Calculated properties

At the rev-vdW-DF2 on r2SCAN+rVV10 geometries level, one Xe atom in glassy GeSe2 (site of lowest insertion energy in one supercell, nearest atom of the unperturbed glass 3.31 Å from its center, tightest contact Xe–Se 3.61 Å) (remark: not checked against measurements; a learned potential made the glass) shows a ΔE_sol (free gas → dissolved state, negative if exothermic) of -0.09 eV. According to DD-PBE0 on r2SCAN geometries, an interstitial Sn impurity in hydrogenated silicon carbonitride dielectric (amorphous SiCN:H, [H] = 21 at.%) (q = +4, midgap Fermi level, mean over the most stable site in each supercell) (remark: not checked against measurements; the glass is a bond-switching model; charge or spin leaves the guest in some cells; the guest binds to a flaw of the glass in some cells) has a solution energy (atomic Sn reference) of 1.80 eV. According to RPBE on rescaled r2SCAN geometries, chlorine trapped by the zirconium vacancy in ZrB2 (#191) (Cl neighboring 4 B and 2 Zr, vacancy creation included, reference states: Cl2(g) for added Cl, elemental zirconium for removed Zr) (remark: not checked against measurements) has a heat of solution without zero-point correction of 9.03 eV and a zero-point-corrected dissolution energy (zero-point term from r²SCAN) of 9.07 eV. According to RPBE on r2SCAN geometries, interstitial Y in amorphous TiSi (relaxed from the largest voids, site-averaged) (remark: not checked against measurements; a learned potential made the glass) has a solution energy referenced to bulk Y of 0.06 eV.